Computed values

(110)-oriented Fe2ScV surface (space group #123), 10.3-Å-thick slab; GGA-PBEsol; surface energy σ: 2.30 J m⁻²
SrZnO2 (space group Pnma), (100) surface, 14.5 Å film; HSE (remark: doubtful: the cells may differ in a second way, such as a distortion that only some of them made, so their differences needn't come from the stated change); surface energy σ: 1.13 J m⁻²